Computed values

formula & space group & system & functional & remark & result \\
\hline
CsS & P-62m, #189 & - & PET-OMAD-S (machine-learned potential) & - & formation energy -1.00 eV/atom \\
Zr5TiN6 & P-3m1, #164 & neutral N vacancy defect (v_N) (site 2 of 3), 36-atom supercell, elemental reference states & r2SCAN+rVV10 & - & formation energy 3.36 eV \\
Tl2SeBr6 & I4/m, #87 & neutral Tl vacancy defect (v_Tl), 36-atom supercell, elemental reference states & vdW-DF2 & doubtful: it includes the strain energy of another functional's geometry & formation energy 2.86 eV \\
A15 Cr3Si & - & Sn-on-Cr substitution (Sn_Cr), substitution level 1/24 & r2SCAN & - & lattice constant a 4.524 Å; mean distance from the doped site to its 14 nearest neighbours 2.695 Å; change in volume per atom 2.990 % \\
Pd2Ge & P31m & Bi substituting for Ge (site 1 of 2), 1 in 9 & r2SCAN+SOC & doubtful: it includes the strain energy of another functional's geometry & substitution energy 1.98 eV \\
Pd3Ni & - & (0001) film, thickness of about 9 Å, with substitution of the outermost Pd by Zn & PBEsol & - & density of states within about 0.2 eV of the Fermi level 0.710 states/eV per atom \\
HfZr2CN2 & I4/mmm & O substituting for C, 1 in 5 & HSE06 & - & density of states within about 0.4 eV of the Fermi level 0.253 states/eV per atom \\
In3AlN3As & P3m1 & neutral N vacancy (site 3 of 3), 32-atom cell & HSE06 & - & density of states within about 0.4 eV of the Fermi level 0.109 states/eV per atom \\
Y2ZnGeN4 & Pm & S substituting for N (next to 2 Ge), 1 in 16 & HSE06 & - & theoretical widest gap near the Fermi level 1.553 eV; theoretical gap between filled and empty levels 0.000 eV \\
La2IrGe3 & Fmmm, #69 & Pd-on-Ir substitution (Pd_Ir), substitution level 1/4 & r2SCAN & - & substitution energy -0.33 eV \\
HfTe2 & R-3m, #166 & sheet, 1 layer thick & LDA & doubtful & work function 4.96 eV \\
Ga7AlSb8 & Cm & Cd substituting for Ga (site 5 of 7), 1 in 21 & r2SCAN & doubtful & substitution energy 0.63 eV \\